Calculated properties

Calculations on CaLaCo2Si4 [Amm2] with hybrid DFT (HSE06) yield an enthalpy of formation of -0.48 eV atom⁻¹. Calculations on Sc4CPb2 [I4/mmm] with hybrid DFT (HSE06) yield an enthalpy of formation of -0.79 eV atom⁻¹. Calculations on Ba2LaCr3O8 [P4/mmm] with PBE+U yield an enthalpy of formation of -2.79 eV atom⁻¹. With DFT (r2SCAN), we obtain for Ag2Ni5 [I4/mmm] an enthalpy of formation of 0.15 eV atom⁻¹. With DFT (PBEsol), we obtain for AgAu2PdIn2 [P3m1] an enthalpy of formation of -0.22 eV atom⁻¹. With PET-OMAD-S (machine-learned potential), we obtain for Cd7Se5Te2 [R3m] an enthalpy of formation of -0.50 eV atom⁻¹. Calculations on Cs4AuH3 [Fmmm] with DFT (PBEsol) yield an enthalpy of formation of -0.16 eV atom⁻¹. With DFT (r2SCAN), we obtain for In4BP3As2 [Imm2] an enthalpy of formation of -0.20 eV atom⁻¹. With r2SCAN+D3(BJ), we obtain for ReWS2Se2 [Pm] an enthalpy of formation of -0.59 eV atom⁻¹. Calculations on Sr2IrH5 [I4mm] with RPA@r2SCAN yield an enthalpy of formation of -0.62 eV atom⁻¹. With DFT (r2SCAN), we obtain for Ba2FePtO6 [Fm-3m] an enthalpy of formation of -1.97 eV atom⁻¹. Calculations on Mn3Sb [Cmcm] with DFT (r2SCAN) yield an enthalpy of formation of -0.06 eV atom⁻¹. With DFT (PBEsol), we obtain for LiZr3O6 [Cm] an enthalpy of formation of -3.16 eV atom⁻¹. Calculations on Li2TlAsS4 [I-42m] with DFT (LDA) yield an enthalpy of formation of -0.71 eV atom⁻¹. With PET-OMat-S (machine-learned potential), we obtain for SnSi5Ge6 [P3m1] an enthalpy of formation of 0.07 eV atom⁻¹. With MACE-MPA-0 (machine-learned potential), we obtain for Sr4Hf4O11 [Amm2] an enthalpy of formation of -3.37 eV atom⁻¹. With DFT (r2SCAN), we obtain for LaZnAg3Si2 [Amm2] (remark: doubtful: it includes the strain energy of another functional's geometry) an enthalpy of formation of -0.32 eV atom⁻¹. Calculations on Zn4S2SeTe [R3m] with PET-OMat-S (machine-learned potential) yield an enthalpy of formation of -0.37 eV atom⁻¹. With TPSS, we obtain for MgZn2Se3 [P-3m1] (remark: doubtful: it includes the strain energy of another functional's geometry) an enthalpy of formation of -0.74 eV atom⁻¹. With DFT (LDA), we obtain for HfTi2Si3 [P-1] (remark: doubtful: it includes the strain energy of another functional's geometry) an enthalpy of formation of -0.84 eV atom⁻¹. With hybrid DFT (HSE06), we obtain for Sc3AsS [P21/m] an enthalpy of formation of -1.47 eV atom⁻¹. With BEEF-vdW, we obtain for Ca3Cd2AsP3 [Cm] an enthalpy of formation of -0.76 eV atom⁻¹. Calculations on LaRhPtSi2 [P4/nmm] with DFT (PBEsol) yield an enthalpy of formation of -1.16 eV atom⁻¹. With DFT (r2SCAN), we obtain for ordered CuSn0.5Si0.5P2 [I-4] an enthalpy of formation of -0.11 eV atom⁻¹. With DFT (r2SCAN), we obtain for ordered In0.8Ga0.2As0.1P0.1Sb0.8 [C222] an enthalpy of formation of -0.24 eV atom⁻¹. With PET-OMat-S (machine-learned potential), we obtain for Sn2Ge3 [R3m] an enthalpy of formation of 0.04 eV atom⁻¹. Calculations on PtAuPb2 [P-3m1] with DFT (r2SCAN) yield an enthalpy of formation of -0.20 eV atom⁻¹. With PET-OMAD-S (machine-learned potential), we obtain for YZnSn [P63/mmc] an enthalpy of formation of -0.67 eV atom⁻¹. With rev-vdW-DF2, we obtain for Mo3ReSe4Te4 [Pm] an enthalpy of formation of -0.32 eV atom⁻¹. Calculations on WTiSe4 [Cmmm] with r2SCAN+rVV10 (remark: doubtful: it includes the strain energy of another functional's geometry) yield an enthalpy of formation of -0.61 eV atom⁻¹. With TM, we obtain for SnF3Br [Pmmn] (remark: doubtful: it includes the strain energy of another functional's geometry) an enthalpy of formation of -2.00 eV atom⁻¹. With SevenNet-0 (machine-learned potential), we obtain for CsScCdF6 [P312] an enthalpy of formation of -3.12 eV atom⁻¹.